| formula | symmetry | case | functional | remark | result |
|---|---|---|---|---|---|
| Ti-Nb-Al compound TiNbAl₆ | C2/m | - | DFT-PBEsol | - | Θ_D (elastic) 658.7 K |
| NbCu2 | P6/mmm | Mo substituting for Nb, 1 in 12 | PET-MAD-S 1.6 (machine-learned potential) | - | ΔE_sub 0.75 eV |
| Ge₈SeS₃Te₄ | - | free-standing 2D crystal | DFT (LDA) | doubtful | electron affinity χ 3.77 eV |
| Co-Ag-Al compound CoAg₂Al₂ | R3m | - | MACE-MPA-0 (machine-learned potential) | - | VRH shear modulus G 33.16 GPa; modulus of elasticity (Hill average) 88.92 GPa; c11 144.4 GPa; c12 79.50 GPa; c13 57.59 GPa; c33 160.0 GPa |
| La-Ag-In compound LaAgIn₅ | P4/mmm | Sr-on-La substitution, 1 in 4 | OFR2 | - | DOS near E_F (about ±0.4 eV) 0.454 states/eV per atom |
| Ti-Mo-Ni compound Ti₃MoNi₂ | P4/mmm | (110) surface plane, 8.7 Å film | DFT-HSE06 | - | DOS near E_F (about ±0.2 eV) 0.760 states/eV per atom |
| Ca3Ni2Ga4 | C2/m | (010) surface, 8.6 Å film | DFT-r2SCAN | - | surface energy σ 1.07 J m-2 |
| potassium sodium thallium oxide (KNaTl₂O₂) | Cm | Pb-on-Tl substitution (site 1 of 2), 1 in 12 | DFT-HSE06 | doubtful: it includes the strain energy of another functional's geometry | ΔE_sub 0.41 eV |